| formula | symmetry | system | functional | remark | result |
|---|---|---|---|---|---|
| Pt6CoMn | P4/mmm | - | r2SCAN+rVV10 | not the ground state | density of states within about 0.4 eV of the Fermi energy 0.730 states/eV per atom; spin polarisation of the electronic states near the Fermi level -2.67 %; largest local spin magnetic moment μ_spin 4.171 Bohr magnetons |
| YCa3 | P4/nmm | (001) face, slab thickness = 21.5 Å | DFT-PBEsol | - | work function Φ 2.78 eV |
| MoTa2HfC3 | R3m | - | SevenNet-l3i5 (machine-learned potential) | - | G_VRH 89.13 GPa; VRH Young's modulus 237.7 GPa; C11 372.9 GPa; C12 189.7 GPa; C13 165.4 GPa; C33 354.3 GPa |
| TiCrAgS4 | I212121 | neutral silver vacancy, supercell of 28 atoms | N12 | doubtful: the moment doesn't fit the electron count, so bands are partly filled on this k-mesh | total magnetization of the cell 11.15 Bohr magnetons; largest local spin magnetic moment μ_spin 2.631 Bohr magnetons |
| Sc2CoAl4Ge2 | I4/mmm | (100) surface, 4.0 Å film | DFT-r2SCAN | - | work function Φ 4.11 eV |
| PbInGaO4 | Imma | - | DFT-HSE06 | - | formation enthalpy -1.52 eV per atom |
| CuPdRhTi | Pmmm | tantalum atom occupying a titanium lattice site, 1 out of 8 | r2SCAN+SOC | doubtful: it includes the strain energy of another functional's geometry | substitution energy 1.05 eV |
| ZrMg2O4 | C2/m | - | rigid-ion Morse (force field) | - | volume 12.6 Å³ per atom |
| Au3Bi5Sb | P31m | neutral Bi vacancy (12-fold site), 27-atom cell | DFT-PBEsol | - | average outward displacement of the defect's nearest neighbors -0.167 Å; displacement d_max of the most displaced host atom 1.066 Å |
| MoSi2-type AlCr2 | - | beryllium atom occupying an aluminum lattice site, 1 out of 9 | DFT-r2SCAN | - | density of states within about 0.4 eV of the Fermi energy 0.720 states/eV per atom |
| Al8PNAs2Bi2Sb2 | Pm | - | DFT-r2SCAN | - | formation enthalpy -0.26 eV per atom |
| AlCo3Si5 | P-1 | neutral antisite aluminum on the silicon sublattice (site 2 of 3), supercell of 36 atoms | vdW-DF3-opt1 | - | density of states within about 0.4 eV of the Fermi energy 0.486 states/eV per atom |
| AgNCO | P21/m | germanium atom occupying an oxygen lattice site, 1 out of 8 | DFT (LDA) | - | total magnetization of the cell 1.999 Bohr magnetons |
| ordered W0.75Mo0.25N | Pmn21 | (010) face, slab thickness = 11.4 Å | HISS | - | work function Φ 4.38 eV |
| Ti10Si7 | P-31m | aluminum atom occupying a silicon lattice site (12-fold site), 1 out of 14 | PBEsol+DMFT | - | largest lasting magnetic moment of any d shell in the paramagnetic regime 0.206 Bohr magnetons; max. instantaneous d moment 1.652 Bohr magnetons |
| Ag4Fe2Sn2Se7S | Pm | - | PET-OMat-S (machine-learned potential) | not the ground state | polycrystalline transverse sound velocity 1.580 km/s; Debye temperature derived from elastic moduli 178.0 K |